germanium monosulfide in P2$_{1}$/m, electrons in the conduction band
functional: r2SCAN + SOC
remark: The undoped crystal's own electrons and holes change the coefficient by 10 μV/K or more up to 10¹⁹ per cm³ at 600 K and up to 10¹⁹ at 900 K, and the second set's often at heavier doping and lower temperature too. Those values hang on the gap, and on giving electrons and holes the same relaxation time. r2SCAN usually makes a gap too narrow. HSE06 gives these bands a gap of 0.47 eV
peak τ-scaled power factor σS²/τ at 300 K: 2.8 ×10¹⁰ W/(m K² s)
peak τ-scaled power factor σS²/τ at 600 K: 9.1 ×10¹⁰ W/(m K² s)
peak τ-scaled power factor σS²/τ at 900 K: 24 ×10¹⁰ W/(m K² s)

ZnRhF7 in Imma
functional: DFT (r2SCAN)
remark: without LO-TO splitting
highest phonon wavenumber at q = 0 (without LO–TO splitting): 727 cm^-1

silver(I) phosphate in C2/c, electrons in the conduction band
functional: HSE06 + SOC
thermoelectric power (TEP) at 600 K with doping of 1e+18 per cubic centimetre: -509 uV/K
thermoelectric power (TEP) at 600 K with doping of 1e+19 per cubic centimetre: -313 uV/K
thermoelectric power (TEP) at 600 K with doping of 1e+20 per cubic centimetre: -136 uV/K

SnGe$_{2}$As$_{3}$ in C2/m, absolute temperature 300 K
functional: r2SCAN+rVV10
cubic anharmonic force as a percentage of the harmonic force at classical thermal displacements: 15
percentage contribution of four-phonon processes to the scattering of heat-carrying phonons: 7
percent of lattice heat conduction due to interband phonon tunneling: 0.00

TlDySe2 in R-3m
functional: r2SCAN+rVV10
root mean square atomic displacement (Tl, ∥ c, 298 K): 0.149 Å
rms vibrational amplitude of thallium in a direction perpendicular to c at 298 K: 0.148 Å
root mean square atomic displacement (Dy, ∥ c, 298 K): 0.103 Å
rms vibrational amplitude of dysprosium in a direction perpendicular to c at 298 K: 0.088 Å
root mean square atomic displacement (Se, ∥ c, 298 K): 0.099 Å
rms vibrational amplitude of selenium in a direction perpendicular to c at 298 K: 0.096 Å

K$_{3}$B$_{3}$O$_{4}$(OH)$_{4}$·2H$_{2}$O in Cmc2$_{1}$
functional: DFT (r2SCAN)
strongest infrared line wavenumber: 2901 cm^-1
intensity of the strongest IR band: 3355 km/mol
infrared intensity sum: 21610 km/mol
highest LO frequency of the IR-active modes: 3509 cm^-1

Dy2S3 in Pnma
functional: DFT (r2SCAN)
Froehlich coupling parameter of the electron polaron: 1.03
electron polaron stabilization energy: 38 meV
polaronic electron mass: 0.54 m_0
Fröhlich α (holes): 1.28
polaron binding energy E$_{p}$ (holes): 48 meV
m$_{pol}$ (holes): 0.81 m_0

K$_{2}$Ca$_{3}$Si$_{3}$O$_{10}$ in C2/c
functional: DFT (r2SCAN)
square root of the per-axis mean-square displacement (MSD) of K at 298 K: 0.104 Å
square root of the per-axis mean-square displacement (MSD) of Ca at 298 K: 0.088 Å
square root of the per-axis mean-square displacement (MSD) of Si at 298 K: 0.069 Å
square root of the per-axis mean-square displacement (MSD) of O at 298 K: 0.100 Å